Calculated properties

Crystal	Space group	Case	Functional	Remark	Result	lab value
Mg5ZnS6	Cmmm	neutral Mg vacancy (site 3 of 3), 24-atom cell	DFT-LDA	-	maximum local spin moment 0.002 μ_B	-
wurtzite AlN	P63mc	(11-20) surface, 4.7 Å film	HSE06@PBE	-	valence band maximum below the vacuum level 6.26 eV	AlN (P63mc): ionisation energy 9.5 eV (air-exposed epitaxial film, unchanged after sputter and anneal, synchrotron ARUPS)
cobalt aluminide (CoAl)	P2$_{1}$3	-	DFT (PBE)	-	cell length a 4.591 angstrom	-
SrLa	-	(11-20) film, about 12 Å thick	PBE+D4	-	computed energy gap 0.00 eV	-
Sn$_{2}$SiGe$_{3}$	Cm	-	DFT (PBEsol)	doubtful	Debye temperature from elastic constants 299.7 K	-
BaSrSi4	P2/m	Al substituting for Si (site 1 of 2), 1 in 16	DFT (PBEsol)	-	cell length a 5.082 angstrom; unit-cell edge length b 4.049 angstrom; cell parameter along the c axis 6.987 angstrom; average distance from the impurity site to the 3 nearest atoms 2.442 angstrom; relative change in volume per atom 0.631 %	-
zinc silicon nitride (ZnSiN$_{2}$)	P3m1	-	DFT (PBE)	doubtful: it includes the strain energy of another functional's geometry	ΔH$_{f}$ -0.47 eV atom⁻¹	-
IrPt$_{4}$	I4/m	-	SevenNet-0 (machine-learned potential)	-	mean atomic volume 15.5 Å³/atom	-
silica (SiO$_{2}$)	Pna2$_{1}$	(100) slab, 5.1 Å film	BKS (force field)	doubtful	surface formation energy 1.51 J/m^2	SiO2 (amorphous): mean surface energy 0.26 J/m² (296 K, total surface energy (enthalpy), heat of solution)
ordered PdTe$_{0.5}$S$_{1.5}$	P2$_{1}$	(001) slab, 18.6 Å film	r2SCAN meta-GGA	-	computed energy gap 0.00 eV	-
NaLi2Sc3N3Cl3	Cm	(010) surface, 10.0 Å film	DFT (PBEsol)	-	surface formation energy 1.15 J/m^2	-
zinc tin nitride (ZnSnN$_{2}$)	R3m	(11-20) slab, 5.1 Å film	DFT (PBE)	-	⟨d$_{NN}$⟩ 1.982 angstrom; distance between the top and bottom atomic planes of the slab 3.534 angstrom; shortest interatomic distance 1.938 angstrom	-
NbSSe	P-3m1	sheet, 4 layers	PBE+D3(BJ)	-	DOS within ~0.2 eV of E$_{F}$ 0.868 states/eV per atom	-
ordered Pb$_{2}$AlTa$_{0.5}$Nb$_{0.5}$O$_{6}$	I4/mmm	-	HSE06@PBE	-	computed energy gap 2.64 eV	-
tin monosulfide (SnS)	-	sheet	revPBE	-	electron affinity χ 3.01 eV	-
Nb$_{4}$C$_{2}$PS	P-6m2	neutral S$_\text{P}$ defect, under +2.4% of biaxial strain in the (0001) plane, 32-atom cell, from the pure elements	DFT-LDA	doubtful: it includes the strain energy of another functional's geometry	ΔE$_{f}$ -0.61 eV	-